Formula; Space group; Case; Functional; Remark; Result
diamond cubic silicon; Fd-3m, No. 227; As_Si–Zn_Si complex, minimum-energy configuration at every charge state; DD-r2SCAN; the spin is unsure; "trap level E_t − E_v (+1/0) 0.02 eV; pressure coefficient of the (+1/0) transition level relative to the valence band maximum -5 meV/GPa; linear pressure coefficient of E_CBM − ε(+1/0) -12 meV/GPa"
the reaction CCNH2* → CNH2* + C* on Co(0001); -; -; harmonic transition-state theory on r2SCAN+rVV10//rev-vdW-DF2; the same calculation in rev-vdW-DF2 missed its lab check on barriers; "lg(k_fwd/s⁻¹) at 200 °C -1.8; lg(k_fwd/s⁻¹) at 300 °C 0.7; lg(k_fwd/s⁻¹) at 400 °C 2.5; base-10 logarithm of the per-site reverse rate constant in s⁻¹ at 300 °C and unit coverages 6.5"
beta-LiAl; Fd-3m; -; r2SCAN + Boltzmann transport with electron-phonon scattering; this method missed its lab check; "electron-phonon resistivity ρ_e-ph at T = 295 K 38.6 μΩ·cm; carrier mean free path of the electrons at 295 K, as the ρλ product over the electron-phonon resistivity 10.9 nm"
isolated Y atom on a suspended pristine 1H-MoS2 monolayer; -; -; RPBE on r2SCAN+rVV10 geometries; not checked against measurements; trans-sheet penetration energy barrier measured from the as-landed position 4.74 eV